First-principles data

Ag3 Au5 (Amm2)
functional: MACE-MPA-0 (machine-learned potential)
remark: without LO-TO splitting
highest phonon wavenumber at q = 0 (without LO–TO splitting): 140 cm^-1

Co2 Ni1 Sn4 (R-3m)
functional: PBEsol
remark: without LO-TO splitting
highest phonon wavenumber at q = 0 (without LO–TO splitting): 230 cm^-1

ordered Ta0.5Nb0.5F4 (Cmmm)
functional: HSE06+D3(BJ)
incompressibility: 44 GPa

D019 MoCo3 (P63/mmc)
functional: r2SCAN+SOC
N(E) within ~0.2 eV of EF: 0.645 states/eV per atom
highest spin magnetic moment among all atomic sites: 0.802 μ_B
maximum magnitude of the site-projected orbital moment: 0.023 μ_B

PdCuAl2 (P4/mmm)
functional: rev-vdW-DF2
N(E) within ~0.2 eV of EF: 0.213 states/eV per atom
Fermi velocity averaged over the Fermi surface: 10.99 10⁵ m/s

Ag1 O2 Sr1 (P4/mmm), ε_[001] = -0.8%, uniaxial
functional: HSE06
calculated Eg: 0.0 eV

In4 Pd1 Zn1 (P4/mmm)
functional: rSCAN
N(E) within ~0.2 eV of EF: 0.355 states/eV per atom

Fe1 Ru1 Si2 (P4/mmm)
functional: r2SCAN
calculated Eg: 0.0 eV